r²SCAN run on amorphous InGaZnO4 (cooled at 3 K/ps), Ga atom (bonded to 5 O; 2.01 Å from the defect) at an O vacancy (charge +2; the missing O was bonded to 2 In and 2 Ga; nearest metals Ga at 2.0 Å, Ga at 2.3 Å, In at 2.5 Å, In at 2.5 Å and Ga at 3.0 Å) (remark: such values missed their lab check; a learned potential made the glass) finished: quadrupole coupling C_Q of ⁷¹Ga = 12.7 MHz, field-gradient asymmetry η = 0.06
r²SCAN run on non-crystalline In–Ga–Zn oxide with [In]:[Ga]:[Zn] = 1:3:2, Ga atom (bonded to 4 O; 3.65 Å from the defect) at interstitial H (charge -1; as a hydroxyl; nearest metals Ga at 2.4 Å, Zn at 2.5 Å, Zn at 2.5 Å, Zn at 2.7 Å and Ga at 2.7 Å) (remark: such values missed their lab check; a learned potential made the glass; metals trap two of the electrons, and in HSE06 such forms are almost never as stable as charge +1; includes a lasting rearrangement of the glass) finished: quadrupole coupling C_Q of ⁷¹Ga = 12.9 MHz, field-gradient asymmetry η = 0.74
HSE06 on r²SCAN geometries run on non-crystalline In–Ga–Zn oxide with [In]:[Ga]:[Zn] = 5:1:6, Ga atom (bonded to 4 O; 3.50 Å from the defect) at an O vacancy holding two H (charge 0; as two H on metals; the missing O was bonded to 3 In; nearest metals In at 2.0 Å, In at 2.4 Å, In at 2.5 Å, In at 2.6 Å and In at 3.1 Å) (remark: such values missed their lab check; a learned potential made the glass; includes a lasting rearrangement of the glass) finished: quadrupole coupling C_Q of ⁷¹Ga = 19.0 MHz
HSE06 on r²SCAN geometries run on non-crystalline In–Ga–Zn oxide with [In]:[Ga]:[Zn] = 4:2:3, Ga atom (neighbours O at 1.81, 1.87 and 1.93 Å; H at 1.56 Å; nearest metal Zn at 2.87 Å; 1.56 Å from the defect) at an O vacancy holding one H (charge +1; as H on metal; the missing O was bonded to 1 In, 1 Ga and 1 Zn; nearest metals Ga at 1.9 Å, Zn at 2.3 Å, In at 2.6 Å, Zn at 3.0 Å and In at 3.5 Å) (remark: such values missed their lab check; a learned potential made the glass) finished: quadrupole coupling C_Q of ⁷¹Ga = 27.5 MHz, field-gradient asymmetry η = 0.87
LAK on r²SCAN geometries run on non-crystalline In–Ga–Zn oxide with [In]:[Ga]:[Zn] = 4:1:1, Ga atom (bonded to 4 O; 3.92 Å from the defect) at an O vacancy holding one H (charge +1; as H on metal; the missing O was bonded to 3 In and 1 Ga; nearest metals In at 2.2 Å, In at 2.2 Å, In at 2.3 Å, Ga at 2.4 Å and In at 3.1 Å) (remark: such values missed their lab check; a learned potential made the glass) finished: quadrupole coupling C_Q of ⁷¹Ga = 14.0 MHz
LAK on r²SCAN geometries run on glassy Ga2O3, Ga atom (neighbours O at 1.87, 1.89, 2.01 and 2.04 Å; H at 1.65 Å; nearest metal Ga at 2.79 Å; 1.65 Å from the defect) at an O vacancy holding one H (charge +1; as H on metal; the missing O was bonded to 3 Ga; nearest metals Ga at 1.8 Å, Ga at 2.0 Å, Ga at 2.9 Å, Ga at 3.0 Å and Ga at 3.4 Å) (remark: such values missed their lab check; a learned potential made the glass) finished: quadrupole coupling C_Q of ⁷¹Ga = -24.5 MHz, field-gradient asymmetry η = 0.28
r²SCAN run on non-crystalline In–Ga–Zn oxide with [In]:[Ga]:[Zn] = 1:1:2, Ga atom (bonded to 4 O at 1.80 to 1.91 Å), pristine, quenched model 4 (remark: such values missed their lab check; a learned potential made the glass) finished: quadrupole coupling C_Q of ⁷¹Ga = 18.5 MHz, field-gradient asymmetry η = 0.68
r²SCAN run on amorphous In-Ga-Zn oxide (In:Ga:Zn = 1:2:1), Ga atom (bonded to 4 O; to 5 O without the defect; 2.09 Å from the defect) at an O vacancy (charge 0; the missing O was bonded to 1 In, 2 Ga and 1 Zn; nearest metals Ga at 1.6 Å, In at 1.7 Å, Ga at 2.1 Å, Zn at 2.5 Å and Zn at 3.6 Å) (remark: such values missed their lab check; a learned potential made the glass) finished: quadrupole coupling C_Q of ⁷¹Ga = 23.2 MHz, field-gradient asymmetry η = 0.81
LAK on r²SCAN geometries run on non-crystalline In–Ga–Zn oxide with [In]:[Ga]:[Zn] = 2:1:1, Ga atom (bonded to 4 O; 3.64 Å from the defect) at interstitial H (charge +1; as a hydroxyl; nearest metals In at 2.7 Å, In at 2.7 Å, In at 2.8 Å, In at 3.2 Å and Ga at 3.4 Å) (remark: such values missed their lab check; a learned potential made the glass) finished: quadrupole coupling C_Q of ⁷¹Ga = -9.8 MHz
r²SCAN run on amorphous In-Ga-Zn oxide (In:Ga:Zn = 2:3:1), Ga atom (bonded to 5 O; 3.81 Å from the defect) at interstitial H (charge -1; as a hydroxyl; nearest metals Ga at 2.3 Å, Ga at 2.4 Å, Ga at 2.5 Å, In at 2.5 Å and In at 2.8 Å) (remark: such values missed their lab check; a learned potential made the glass; it may ionize in a larger cell; metals trap two of the electrons, and in HSE06 such forms are almost never as stable as charge +1) finished: quadrupole coupling C_Q of ⁷¹Ga = 15.3 MHz, field-gradient asymmetry η = 0.24
LAK on r²SCAN geometries run on amorphous In-Ga-Zn oxide (In:Ga:Zn = 1:4:1), Ga atom (bonded to 4 O; 2.60 Å from the defect) at interstitial H (charge +1; as a hydroxyl; nearest metals Ga at 2.4 Å, Ga at 2.5 Å, Ga at 2.6 Å, Ga at 2.6 Å and In at 2.7 Å) (remark: such values missed their lab check; a learned potential made the glass) finished: quadrupole coupling C_Q of ⁷¹Ga = 19.4 MHz